Formula  System  Method  Remark  Result
amorphous In-Ga-Zn-O (In:Ga:Zn = 1:3:6)  O atom (bonded to 1 Ga and 2 Zn; 2.95 Å from the defect) at interstitial H (charge -1; as H on metal; nearest metals Ga at 1.6 Å, Ga at 2.0 Å, Ga at 2.9 Å, In at 3.0 Å and Zn at 3.3 Å)  r2SCAN  such values missed their lab check; a learned potential made the glass; usually not the lowest form at this charge  nuclear quadrupole coupling constant C_Q of ¹⁷O 3.82 MHz; EFG asymmetry parameter η 0.42
amorphous In-Zn-O with In:Zn = 1:2  O atom (bonded to 1 In and 3 Zn at 1.90 to 2.24 Å), defect-free, quenched sample 7  r2SCAN with semicore states  such values missed their lab check; a learned potential made the glass  nuclear quadrupole coupling constant C_Q of ¹⁷O 3.57 MHz
amorphous In-Ga-Zn-O (In:Ga:Zn = 2:1:1)  O atom (bonded to 3 In and 1 Ga; 3.21 Å from the defect) at an O vacancy (charge 0; the missing O was bonded to 3 In and 1 Zn; nearest metals In at 1.8 Å, Zn at 2.1 Å, In at 2.3 Å, In at 2.3 Å and Ga at 3.3 Å)  HSE06 on r2SCAN geometries  such values missed their lab check; a learned potential made the glass; the sign means little, as η is near 1  nuclear quadrupole coupling constant C_Q of ¹⁷O -1.59 MHz
amorphous In-Zn oxide (In:Zn = 5:1)  O atom (bonded to 4 In at 2.13 to 2.26 Å), defect-free, quenched sample 3  LAK on r2SCAN geometries  such values missed their lab check; a learned potential made the glass  nuclear quadrupole coupling constant C_Q of ¹⁷O 2.30 MHz